Compound  Space group  Case  experiment  Functional  Remark  E_form [eV atom⁻¹]
tin zirconium sulfide (Sn₂ZrS₆)  -  atomically thin sheet  -  DFT-r2SCAN  -  -0.9
orthorhombic TiRu₄Al₃ intermetallic  Cmmm  -  -  DFT-PBEsol  doubtful: it relaxed to a cell whose proportions differ from the given one's by over 8%  -0.7
rhombohedral Li₃VS₃Te  R3m  -  -  DFT-HSE06  -  -1.1
Rh2O3(II)-type gallium oxide  -  -  Ga2O3 (C2/m): formation enthalpy = -2.237 eV/atom  DFT-r2SCAN  -  -2.0
rhombohedral Co₃Al₂ intermetallic  R-3m  -  -  MACE-MPA-0 (machine-learned potential)  -  -0.2
tetragonal Tl₃SeO₄F  I4/mcm  -  -  WC  doubtful: it includes the strain energy of another functional's geometry  -0.8
monoclinic lutetium molybdenum carbide (Lu₂Mo₂C₃)  C2/m  -  -  DFT-PBEsol  -  -0.4
tetragonal Ta₃Co₄Al intermetallic  P4/mmm  -  -  DFT-PBEsol  -  -0.3
rhombohedral Hg₂Zn₃Se₄Te  R3m  -  -  DFT-HSE06  -  -0.6
cubic KScHfTiO₆  F-43m  -  -  DFT (LDA)  -  -3.1
orthorhombic cadmium tin sulfide (Cd₄Sn₃S₇)  Imm2  -  -  GAM  doubtful: it includes the strain energy of another functional's geometry  -0.3
tetragonal lanthanum silver fluoride (LaAgF₄)  P4/mmm  -  -  DFT-PBEsol  -  -3.0